Computed values

orthorhombic ordered InP0.25As0.75 (100) (No. 31), 8.5 Å film
functional: PBEsol+D3
ionization potential (IP): 5.0 eV

Fe2CoPt3, thin film exposing the (010) face, about 11 Å thick ({110} on the underlying tetragonal axes)
functional: r²SCAN
magnetization M: 1.6 Bohr magnetons per atom

trigonal Pb2CdSeTe2 (No. 156)
functional: GGA-PBEsol
remark: without LO-TO splitting
highest phonon wavenumber at q = 0 (without LO–TO splitting): 132 cm⁻¹

triclinic ordered Hf0.5Zr0.5Ta2AlC4 (No. 1)
functional: N12
calculated energy gap: 0.0 eV

tetragonal Ca4YSe5 (110) (No. 87), 13.0 Å film
functional: GGA-PBEsol
surface formation energy: 0.7 J/m^2

rock-salt LaS (Fm-3m), neutral S vacancy, 32-atom cell
functional: r²SCAN
density of electronic states g(E) within roughly 0.4 eV on either side of the Fermi level: 0.581 states/eV per atom

monoclinic ThPo2Br2 (001) (No. 12), 13.5 Å film
functional: HSEsol
remark: doubtful: the gap is so narrow that the bands may be crossed or inverted
calculated energy gap: 0.0 eV

hexagonal Ta2PtAl3 (No. 194)
functional: HSE
remark: doubtful: it includes the strain energy of another functional's geometry
formation energy: -0.7 eV/atom

tetragonal MoFePtNi (No. 119)
functional: PBEsol+DMFT
largest local d moment surviving at long times in the paramagnet: 1.597 Bohr magnetons
max. d-shell μ_inst: 2.269 Bohr magnetons
ratio of the quasiparticle effective mass to the band mass: 2.673

tetragonal La2Au2Al (No. 127), neutral La vacancy defect (Vac(La)), 30-atom cell
functional: r²SCAN
average outward breathing displacement of the defect's nearest neighbours: -0.408 Å
largest displacement magnitude among host-lattice atoms: 1.007 Å

trigonal HfZr2S6 (No. 162), two-dimensional structure, 1 layer
functional: r²SCAN+D3(BJ)
formation energy: -1.8 eV/atom

monoclinic ScIrO4 (001) (No. 14), 7.0 Å film
functional: HSE
ionization potential (IP): 6.4 eV

monoclinic InGaBP3 (010) (No. 8), 9.1 Å film
functional: GGA-PBEsol
ionization potential (IP): 5.3 eV

tetragonal AgInGeS4 (No. 82), Pb at the In position (Pb(In)), 1 in 5
functional: TM
net spin magnetization integrated over the cell: 0.995 Bohr magnetons
max. atomic spin moment m_s: 0.118 Bohr magnetons

Hf2ZrS4Se2, Nb at the Zr position (Nb(Zr)) in a sheet, 1 in 4
functional: r²SCAN
energy of substitution: 2.4 eV

D022 VPd3 (No. 139), Mo at the vanadium position (Mo(V)), 12.5% Mo
functional: r²SCAN
density of electronic states g(E) within roughly 0.4 eV on either side of the Fermi level: 0.843 states/eV per atom
spin polarization near E_F: 36.07 %
net spin magnetization integrated over the cell: 9.367 Bohr magnetons
max. atomic spin moment m_s: 1.644 Bohr magnetons